## BaNb$_2$O$_6$ in Amm2, No. 38
TASK results
calculated energy difference ΔE$_g$ between the smallest direct and fundamental band gaps in TASK: 0.37 eV

## LiZnGeTaN$_4$ in I-4, No. 82
TASK results
calculated energy difference ΔE$_g$ between the smallest direct and fundamental band gaps in TASK: 0.07 eV

## BaCdGeS$_4$ in Ama2, No. 40
TASK results
calculated energy difference ΔE$_g$ between the smallest direct and fundamental band gaps in TASK: 0.00 eV

## β-Al2TiO5 in Cmcm
TASK results
calculated energy difference ΔE$_g$ between the smallest direct and fundamental band gaps in TASK: 0.23 eV

## PtS in P42/mmc
TASK results
calculated energy difference ΔE$_g$ between the smallest direct and fundamental band gaps in TASK: 0.00 eV

## hexagonal Li2O2 in P63/mmc
TASK results
calculated energy difference ΔE$_g$ between the smallest direct and fundamental band gaps in TASK: 0.00 eV

## NaSbO$_2$ in C2/c, No. 15
TASK results
calculated energy difference ΔE$_g$ between the smallest direct and fundamental band gaps in TASK: 0.03 eV

## Sn$_3$W$_2$O$_9$ in P6$_3$/m, No. 176
TASK results
calculated energy difference ΔE$_g$ between the smallest direct and fundamental band gaps in TASK: 0.09 eV

## BaLu$_2$O$_4$ in Pnma, No. 62
TASK results
calculated energy difference ΔE$_g$ between the smallest direct and fundamental band gaps in TASK: 0.00 eV

## CaSc2O4 in Fd-3m
TASK results
calculated energy difference ΔE$_g$ between the smallest direct and fundamental band gaps in TASK: 0.26 eV

## Rb2PdP2 in Cmcm
TASK results
calculated energy difference ΔE$_g$ between the smallest direct and fundamental band gaps in TASK: 0.11 eV

## Mg3N2 in Pbcn
TASK results
calculated energy difference ΔE$_g$ between the smallest direct and fundamental band gaps in TASK: 0.00 eV

## Ag$_2$ZnSnS$_4$ in I-42m, No. 121
TASK results
calculated energy difference ΔE$_g$ between the smallest direct and fundamental band gaps in TASK: 0.00 eV

## TaO(AsO$_4$) in C2, No. 5
TASK results
calculated energy difference ΔE$_g$ between the smallest direct and fundamental band gaps in TASK: 0.50 eV

## BaAgTeF in P4/nmm
TASK results
calculated energy difference ΔE$_g$ between the smallest direct and fundamental band gaps in TASK: 0.00 eV

## rutile TiO$_2$ in P4$_2$/mnm, No. 136
TASK results
calculated energy difference ΔE$_g$ between the smallest direct and fundamental band gaps in TASK: 0.00 eV